First-principles data

hydroxylated α-cristobalite SiO2(101) (single silanols, 4.9 OH/nm²), reaction O-In(NMe2)2* + NH3 → O-In(NH2)(NMe2)* + HNMe2 (co-reactant's ligand exchange; following O-H* + In(NMe2)3 → O-In(NMe2)2* + HNMe2; the grafted In is bonded to one O and one OH of the surface), A_cell = 1.63 nm² by HSE06-D3(BJ)//r2SCAN+rVV10 with a ωB97M-V cluster correction (remark: r2SCAN+rVV10 missed its lab check on barriers; a barrierless path may exist; a higher saddle may lie on the way; a lower path may exist; the path ends above the lowest product, and the step's own rise may be far lower; the saddle covers only a later part of the step; the starting surface has a lower form) → effective activation barrier E_eff (maximum height of any state above any preceding state, desorption included) 1.60 eV
diffusion of N toward the bulk at the stepped Ru(10-15) surface, 10 N adatoms per cell (9.9 per nm²), the least tightly bound one going from its lowest-energy absorbed state up to 2.15 Å deep to the lowest-energy one 2.15–4.3 Å deep, the rest staying on the surface by RPBE on rescaled rev-vdW-DF2 geometries (remark: not checked against measurements) → ZPE-uncorrected overall barrier 1.85 eV